Computed values

silver fluoride (P6₃/mmc) was studied in r2SCAN+SOC, where its valence spin splitting equals 0.00 meV, its valence spin splitting coefficient α equals 0.00 eV Å, its conduction spin splitting equals 0.00 meV and its conduction spin splitting coefficient α equals 0.00 eV Å.
C₂H₁₀Cr₂N₂O₇ (C2/c) was studied in r2SCAN+SOC, where its valence spin splitting equals 0.00 meV, its valence spin splitting coefficient α equals 0.00 eV Å, its conduction spin splitting equals 0.00 meV and its conduction spin splitting coefficient α equals 0.00 eV Å.
K2ThBr4Cl2 (C2/m) was studied in r2SCAN+SOC, where its valence spin splitting equals 0.00 meV, its valence spin splitting coefficient α equals 0.00 eV Å, its conduction spin splitting equals 0.00 meV and its conduction spin splitting coefficient α equals 0.00 eV Å.
NaPb2InCl6 (R3) was studied in r2SCAN+SOC, where its valence spin splitting equals 0.00 meV and its conduction spin splitting equals 490 meV.